Computed values

Formula & Space group & Theory & Reflectance dip wavelength [nm] & dip reflectance [%] \\
\hline
orthorhombic Yb$_{2}$CdSb$_{2}$ & Cmc2$_{1}$, no. 36 & r2SCAN+rVV10 & 710 & 32 \\
tetragonal Ba$_{2}$SrCaPt & P4/mmm, no. 123 & r²SCAN & 460 & 27 \\
NiCuZn2 & P4/mmm & r²SCAN & 460 & 41 \\
PrCdTl & P63/mmc & r²SCAN & 460 & 50 \\
Rh & - & r²SCAN & 410 & 74 \\
tetragonal TiMn$_{2}$C & P4/nmm, no. 129 & r²SCAN & 400 & 45 \\
tetragonal LiLa$_{2}$Rh$_{4}$P$_{3}$ & P$\bar{4}$m2, no. 115 & r²SCAN & 600 & 44 \\
tetragonal CeGa$_{2}$Al$_{2}$ & I4/mmm, no. 139 & r²SCAN & 550 & 55 \\
cubic FeIr & Pm$\bar{3}$m, no. 221 & r²SCAN & 700 & 59 \\
hexagonal RbAuTe & P6$_{3}$/mmc, no. 194 & r2SCAN+rVV10 & 660 & 22 \\
La5Ru2Sb & I4/mcm & r²SCAN & 470 & 51 \\
cubic Mn$_{3}$ZnC & Pm$\bar{3}$m, no. 221 & r²SCAN & 600 & 45 \\
tetragonal Ca$_{2}$La$_{4}$Sb$_{3}$O$_{2}$ & I4/mmm, no. 139 & r2SCAN+rVV10 & 650 & 21 \\
tetragonal MnCoIr$_{2}$ & I$\bar{4}$m2, no. 119 & r²SCAN & 570 & 62 \\
La8Ir3PdTe4 & R-3m & r2SCAN+rVV10 & 740 & 24 \\
orthorhombic Sr$_{2}$GaSnBi & Pmmn, no. 59 & r2SCAN+rVV10 & 470 & 36 \\